At the r2SCAN level, hexagonal Ti5AuSb3 [P63/mcm, hexagonal] shows a principal EFG component V_zz at the Au site of -6.22 ×10²¹ V/m², an EFG asymmetry parameter η at the Au site of 0.00, an absolute value of eQV_zz/h at the gold nucleus of 82.2 MHz, a highest nuclear quadrupole resonance frequency of gold of 41.1 MHz and an EFG asymmetry parameter η at the Sb site of 0.05.
According to r2SCAN, orthorhombic Ru2Ir [Pnma, orthorhombic] has a principal EFG component V_zz at the Ir site of -1.43 ×10²¹ V/m², an EFG asymmetry parameter η at the Ir site of 0.20, an absolute value of eQV_zz/h at the iridium nucleus of 28.2 MHz and a highest nuclear quadrupole resonance frequency of iridium of 14.2 MHz.
According to r2SCAN, trigonal PdRhIrO6 [P-31c, trigonal] has a principal EFG component V_zz at the Ir site of 9.13 ×10²¹ V/m², an EFG asymmetry parameter η at the Ir site of 0.00, an absolute value of eQV_zz/h at the iridium nucleus of 180 MHz and a highest nuclear quadrupole resonance frequency of iridium of 90.1 MHz.
According to r2SCAN, tetragonal MoFeRhPt [I-4m2, tetragonal] has a principal EFG component V_zz at the Rh site of -0.09 ×10²¹ V/m², an EFG asymmetry parameter η at the Rh site of 0.00, a principal EFG component V_zz at the Pt site of -0.41 ×10²¹ V/m² and an EFG asymmetry parameter η at the Pt site of 0.00.
According to r2SCAN, Zr2AuGa3 [Fmmm] has a principal EFG component V_zz at the Au site of 8.33 ×10²¹ V/m², an EFG asymmetry parameter η at the Au site of 0.00, an absolute value of eQV_zz/h at the gold nucleus of 110 MHz and a highest nuclear quadrupole resonance frequency of gold of 55.1 MHz.
At the r2SCAN level, hexagonal YAuGa [P63/mmc, hexagonal] shows a principal EFG component V_zz at the Au site of 33.4 ×10²¹ V/m², an EFG asymmetry parameter η at the Au site of 0.00, an absolute value of eQV_zz/h at the gold nucleus of 441 MHz and a highest nuclear quadrupole resonance frequency of gold of 221 MHz.
According to r2SCAN, monoclinic Sr8IrGa2 [C2/m, monoclinic] has a principal EFG component V_zz at the Ir site of -5.68 ×10²¹ V/m², an EFG asymmetry parameter η at the Ir site of 0.46, an absolute value of eQV_zz/h at the iridium nucleus of 112 MHz and a highest nuclear quadrupole resonance frequency of iridium of 58.0 MHz.
At the r²SCAN+rVV10 level, monoclinic AuSCl3 [C2/c, monoclinic] shows a principal EFG component V_zz at the S site of -28.7 ×10²¹ V/m², an EFG asymmetry parameter η at the S site of 0.74, an absolute value of eQV_zz/h at the sulfur nucleus of 48.2 MHz and a highest nuclear quadrupole resonance frequency of sulfur of 26.2 MHz.
At the r2SCAN level, tetragonal Ni3IrGa4 [I4/mmm, tetragonal] shows a principal EFG component V_zz at the Ir site of 4.04 ×10²¹ V/m², an EFG asymmetry parameter η at the Ir site of 0.00, an absolute value of eQV_zz/h at the iridium nucleus of 79.7 MHz and a highest nuclear quadrupole resonance frequency of iridium of 39.8 MHz.
According to r2SCAN, Hf3Ir2Zn [Cmmm] has a principal EFG component V_zz at the Ir site of 6.90 ×10²¹ V/m², an EFG asymmetry parameter η at the Ir site of 0.13, an absolute value of eQV_zz/h at the iridium nucleus of 136 MHz and a highest nuclear quadrupole resonance frequency of iridium of 68.3 MHz.
At the r²SCAN+rVV10 level, Fr2AuI7 [I4/mmm] shows a principal EFG component V_zz at the Au site of 12.6 ×10²¹ V/m², an EFG asymmetry parameter η at the Au site of 0.00, an absolute value of eQV_zz/h at the gold nucleus of 167 MHz and a highest nuclear quadrupole resonance frequency of gold of 83.7 MHz.
At the r²SCAN+rVV10 level, Cs2HgCd2Se4 [C2/m] shows a principal EFG component V_zz at the Hg site of 45.2 ×10²¹ V/m² and an EFG asymmetry parameter η at the Hg site of 0.11.